Simulation summary

Crystal; Symmetry; experiment; Functional; Result
NbZn2Al; P4/mmm; -; DFT (r2SCAN); "density 6.93 g/cm³; decomposition energy (negative if stable) -26 meV atom⁻¹; atomisation energy per atom 3.57 eV/atom; DOS at the Fermi level 0.21 per eV per atom"
orthorhombic Fe2GeRh5; Pbam, no. 55; -; DFT (r2SCAN); "density 10.66 g/cm³; decomposition energy (negative if stable) -2 meV atom⁻¹; atomisation energy per atom 5.35 eV/atom; DOS at the Fermi level 0.41 per eV per atom"
marcasite ruthenium diphosphide; -; density = 6.26 g/cm³ (loellingite, 298 K); DFT (r2SCAN); "density 6.19 g/cm³; decomposition energy (negative if stable) -76 meV atom⁻¹; atomisation energy per atom 5.05 eV/atom"
rhombohedral Co4CuTi3; R-3m, no. 166; -; DFT-PBEsol; "density 7.68 g/cm³; decomposition energy (negative if stable) -10 meV atom⁻¹; DOS at the Fermi level 0.77 per eV per atom"
orthorhombic calcium thiosilicate; Pnma, no. 62; -; DFT (r2SCAN); "density 2.27 g/cm³; decomposition energy (negative if stable) -40 meV atom⁻¹; atomisation energy per atom 4.72 eV/atom"
rhombohedral Bi2CuFeO6; R3, no. 146; -; r2SCAN+U+rVV10; density 8.82 g/cm³
Ho2PdO4; Cmce; -; r2SCAN+rVV10; "density 9.25 g/cm³; decomposition energy (negative if stable) 8 meV atom⁻¹"
tetragonal Al2BiP; I-42d, no. 122; -; r2SCAN+rVV10; "density 4.81 g/cm³; decomposition energy (negative if stable) 66 meV atom⁻¹; atomisation energy per atom 3.69 eV/atom"